| compound | space group | case | measured | method | remark | result |
|---|---|---|---|---|---|---|
| (001)-oriented Si surface | - | hydrogen-terminated film, 5.4 Å thick | - | PBE | doubtful: it includes the strain energy of another functional's geometry | surface energy relative to the bulk and H2 molecules 0.496 J/m² |
| (11-20)-oriented Mg1 N2 Zr1 surface | R-3m | 4.8 Å thick | - | rVV10 | doubtful: it includes the strain energy of another functional's geometry | surface energy 2.96 J/m² |
| SnBiSbTe4 | R3m | sheet, 1 layer | - | rev-vdW-DF2 | - | hole mass (harmonic mean over directions) 0.176 m_e |
| F1 La1 Te1 | P4/nmm | As_Te, 1 of 8 replaced | - | PBE | doubtful: the moment doesn't fit the electron count, so bands are partly filled on this k-mesh | net spin moment of the cell 0.556 μB; largest spin moment on one atom 0.210 μB |
| TiTaNbMo3 | Cmm2 | - | - | LDA | - | formation energy -0.10 eV per atom |
| Nb2S3Se | P3m1 | neutral Se-on-S antisite (site 1 of 3), 24-atom cell | - | PBE+D3(BJ) | doubtful | density of states within about 0.4 eV of the Fermi level 0.671 states/eV per atom |
| (10-10)-oriented Pb6 S5 Se1 surface | P-3m1 | 11.1 Å thick | - | PBE | - | ionization potential 4.87 eV |
| Cl1 Hf1 N1 | R-3m | Vac_Hf^{0}, biaxially strained by +1.6% in the (0001) plane (ordered-cell indices), supercell of 24 atoms | - | r2SCAN+rVV10 | doubtful | net spin moment of the cell 2 μB; largest spin moment on one atom 0.559 μB |
| A15 Nb3Ge | - | Mo_Nb, 1 of 24 replaced | - | PBE | - | substitution energy -0.01 eV |
| (110)-oriented Al1 As1 surface | - | 4.1 Å thick | Al1 As1 (F-43m): electron affinity = 3.5 eV (approximate value) | HSE06@PBE | - | electron affinity 3.41 eV |
| (11-20)-oriented Al1 Ga2 N3 surface | P3m1 | 9.5 Å thick | - | LDA | - | electron affinity 3.99 eV |
| Ba1 Hg1 Pb1 | C2/m | - | - | PBEsol | - | density of states within about 0.4 eV of the Fermi level 0.334 states/eV per atom |
| Ge5 Si1 | Imm2 | Si_Ge^{0} (next to 2 Ge and 2 Si), -0.75% biaxial strain in the (001) plane, 54-atom supercell | - | PBEsol | - | mean outward shift of the defect site's first shell of neighbours -0.035 Å; largest shift of a host atom 0.036 Å |
| C15 TaV2 | - | - | - | PBEsol | doubtful | density of states within about 0.4 eV of the Fermi level 1.006 states/eV per atom |
| Sc2Pt3Si2 | Pbam | (010) surface, 8.7 Å film | - | SevenNet-0 (machine-learned potential) | - | surface energy 1.26 J/m² |
| SiGe5N8 | I-4 | Ga substituting for Ge (site 2 of 2), 10% Ga | - | r2SCAN+rVV10 | - | net spin moment of the cell 1 μB; largest spin moment on one atom 0.078 μB |